According to r2SCAN, a Zn atom (bonded to 3 O; to 4 O without the defect; 2.15 Å from the defect) at an O vacancy holding one H (charge -1; as H on metal; the missing O was bonded to 2 In and 1 Ga; nearest metals Zn at 1.5 Å, In at 1.9 Å, Zn at 2.1 Å, Zn at 2.6 Å and Ga at 3.0 Å) in a-InGaZnO4 cooled at a rate of 270 × 10¹² K/s (remark: not checked against measurements; a learned potential made the glass; metals trap two of the electrons, and in HSE06 such forms are almost never as stable as charge +1; includes a lasting rearrangement of the glass; without the cell's charged background, about 0.2 eV higher per unit of positive charge; with the core hole its sign may differ) has an initial-state Zn 1s binding-energy shift (relative to its element's mean in the defect-free film) of 1.07 eV and an initial-state Zn 1s binding-energy shift (relative to the same atom without the defect) of 0.44 eV.